## orthorhombic Ba2Sb2O7 (211) (Imma)
r²SCAN results
surface energy per unit area: 1.12 J/m2

## orthorhombic WRe2Fe2CoP3 (Pnma)
r²SCAN results
net magnetic moment μ: 0.00 μB per atom